Simulation summary

Task: estimate the r²SCAN+rVV10 result for rhombohedral bismuth ferrite in R3c.
Answer: maximum local spin moment 3.874 Bohr magnetons
As measured, BiFeO3 (R3c) has an ordered moment of 3.75 μB (R3c, for Fe).